We ran DFT-r2SCAN on Fe4Nb5P4 in I4/m and found that its maximum spin moment within an atomic sphere is 2.35 Bohr magnetons and its energy of the most stable non-altermagnetic spin configuration with respect to the most stable altermagnetic one is -219 meV per magnetic atom.
We ran r2SCAN+U on CoLi6Br8 in Fm-3m and found that its maximum spin moment within an atomic sphere is 2.68 Bohr magnetons.